[r²SCAN on HSE06 geometries] diamond cubic Si (No. 227), Si vacancy paired with the Li interstitial, charge +1, spin 1, about Cs symmetry, nucleus: Si with 3 Si at 2.35 to 2.36 Å, 3.97 Å from the atom with the most spin: net spin within the atom's Voronoi cell = -0.090 electrons